Simulation summary

PBEsol gives Sb-site Ge (Ge_Sb) (9-fold site) in hexagonal Pd6BaSb4 [P-6m2] (1 out of 12) a substitution energy of -0.02 eV.

r2SCAN gives Pb-site Bi (Bi_Pb) in tetragonal PbSr4O5 [I4] (1 out of 4) a computed widest gap near the Fermi level of 2.083 eV and a computed gap between filled and empty levels of 0.000 eV.

HISS predicts that monoclinic CoMo2W2 [Cm] has a density of states within about 0.2 eV of the Fermi level of 0.472 states/eV per atom, a spin polarisation near the Fermi level of 1.07 % and a largest spin moment on one atom of 2.079 μB.

MS0 predicts that the (10-11) rhombohedral Sr4S3 surface [R-3m] (3.6 Å thick film) has a work function of 2.70 eV.